Calculated properties

| compound | space group | system | theory | result | observed |
|---|---|---|---|---|---|
| WCoIr | Imma | - | SevenNet-l3i5 (machine-learned potential) | formation energy -0.09 eV per atom | - |
| hexagonal rubidium arsenide | - | under biaxial strain of +2% in the (0001) plane | MACE-MPA-0 (machine-learned potential) | lowest optical phonon at the zone centre (negative if imaginary) 34.01 cm⁻¹ | - |
| CaMoO3 | Cmcm | - | PBEsol | formation energy -2.44 eV per atom | CaMoO3 (Pnma): formation enthalpy -296 kcal/mol (298 K) |
| chromium(III) oxychloride | - | free-standing 2D crystal | PBE | net magnetic moment 1.00 μB per atom | - |